{"formula": "GeSi3", "sg": "P3m1, #156", "xc": "DFT (PBEsol)", "calculated Eg (direct) [eV]": 0.837}
{"formula": "2H-copper indium oxide", "case": "biaxially strained by -1.2% in the (0001) plane", "xc": "DFT (PBEsol)", "calculated Eg (direct) [eV]": 0.751}